We ran DD-PBE0 on HSE06 geometries on the point defect Cu_Ga in wurtzite gallium(III) nitride (charge +1, spin 3/2, about C3v symmetry, nucleus: Ga with 4 N at 1.94 to 1.95 Å, 5.51 Å from the atom with the most spin, mean of 3 alike) (remark: the isotropic part lacks core polarization) and found that its isotropic ⁶⁹Ga hyperfine coupling a is -3.24 MHz and its axial ⁶⁹Ga hyperfine coupling b (A∥ = a + 2b) is 0.15 MHz.